DFT results

Task: estimate the PBEsol ΔSCF on r²SCAN+rVV10 geometries result for a C atom (in C4H10Al; bonded to 2 H, C and Al; C-C 1.54 Å, C-Al 2.01 Å) of reacted AlEt3 (split into C4H10Al (on O) and C2H5 (on Ga)) on OH-terminated amorphous InGaZnO4 (6.9 OH nm⁻²) (surface concentration Γ = 0.86 nm⁻²) (remark: not checked against measurements; one small patch, and a learned potential made the glass; the surface is metastable, as it has a lower form; other products may be lower).
Answer: C 1s chemical shift referenced to C attached to 2 H, C and Al in triethylaluminum (TEA) vapor -1.11 eV

Task: estimate the LAK + Landauer transport result for the metal-to-metal interface of fcc Ir(111) with an interfacial S dose of 3.5 × 10¹⁴ at/cm² (order bottom → top, close-packed rows parallel, leads in twin relation) (remark: the same calculation in r2SCAN missed its lab check on sharp joins of pure metals; an idealized interface).
Answer: areal resistance 0.514 fΩ m², mean probability of electron backscattering at the interface 48.9 % and conductance per area from the Landauer formula 0.9507 ×10¹⁵ S/m²

Q: What does r²SCAN+rVV10//rev-vdW-DF2 give for the H-transfer step from adsorbed RuH(PF3)2 to the Ru(0001) surface, RuH(PF3)2* → Ru(PF3)2* + H* (remark: this method puts whole depositions too far uphill; a bond is so stretched that an adsorbate may be little more than its pieces; a ligand is bound by another atom than usual)?
A: The surface reaction energy ΔE, each adsorbate in its own cell is -0.15 eV.

Q: What does PBE0-D3(BJ)/SMD//B3LYP-D4 give for the aqueous cleavage of the Si-N bond of Si(NH2)3-NHSi(CH3)3 (a cluster model of SiCN) by acid hydrolysis with H3O⁺ (3 further explicit waters, etchant at 1 mol/L, associative path) (remark: this method missed its lab check; the change with temperature is unreliable; probably overstates the barrier, as another protonated group would leave first; ωB97M-V's Si-N barriers are far below those from measured etch rates)?
A: The log₁₀(k_TST/s⁻¹) per bond (80 °C, [etchant] = 1 M) is 5.4 and the log₁₀(k_TST/s⁻¹) per bond (160 °C, [etchant] = 1 M) is 6.6.

Task: estimate the r²SCAN+rVV10 result for one CH4 molecule in carbon-doped oxide (SiCOH) with two CH3 for every three Si (amorphous Si27C18O45H54 model) (static geometry at the minimum-energy site of one simulation cell, centre 2.85 Å from the closest atom of the guest-free glass, closest contact H···H = 2.64 Å) (remark: the glass is a bond-switching model).
Answer: harmonic vibrational frequency of the guest's 7th highest mode with the glass atoms frozen 1320 cm⁻¹, harmonic vibrational frequency of the guest's 8th highest mode with the glass atoms frozen 1310 cm⁻¹, harmonic vibrational frequency of the guest's 9th highest mode with the glass atoms frozen 1310 cm⁻¹, harmonic vibrational frequency of the guest's 10th highest mode with the glass atoms frozen 140 cm⁻¹ and harmonic vibrational frequency of the guest's 11th highest mode with the glass atoms frozen 130 cm⁻¹

Q: What does transition-state theory on r²SCAN+rVV10 give for the etch step (*Ge)2(*GeCl)SiCl → the surface without it + SiCl2(g) (SiCl2 leaving, with its neighbour's Cl; Ge in place of three of the site's Si neighbours) on Si(100)-(2×1) slab fully Cl-capped at the dimers, one Cl per dimer atom (A = 1.18 nm² per surface cell) (remark: this method missed its lab check on barriers; for the first to leave a perfect terrace; the products lie above the transition state)?
A: The log10 k for crossing the barrier at 25 °C (k in s⁻¹) is -49.9, the log10 k for crossing the barrier at 250 °C (k in s⁻¹) is -22.2 and the log10 k for crossing the barrier at 600 °C (k in s⁻¹) is -7.4.

Q: What does B3LYP-D4/C-PCM give for the second transition state in the aqueous cleavage of the Si-N bond of Si(OH)2-NH in the ring Si(OH)2NH(SiH2NH)3 (a cluster model of silicon nitride) by F⁻ (3 further explicit waters, etchant at 1 mol/L, associative path; at this point: H transfer)?
A: The internuclear distance of the scissile Si–N bond to the leaving group is 1.729 Å and the magnitude of the unstable-mode frequency is 175 cm⁻¹.

Q: What does DFT-r2SCAN give for the nitrogen-on-oxygen substitutional defect in amorphous indium-gallium-zinc oxide (In:Ga:Zn molar ratio of 1:2:1) (on a host O site, original nearest neighbours Ga (1.85 Å), Ga (1.86 Å) and In (2.22 Å)) (remark: a learned potential made the glass; not checked against measurements, and a related check on crystals missed; one site in one model; includes a lasting rearrangement of the glass)?
A: The ΔE_rxn of O vacancy filling (½N2 reference, charge 0 → -1, EF = EC, negative when favored) is -0.12 eV and the ΔE_rxn of O vacancy filling (½N2 reference, charge +2 → -1, EF = EC, negative when favored) is 0.98 eV.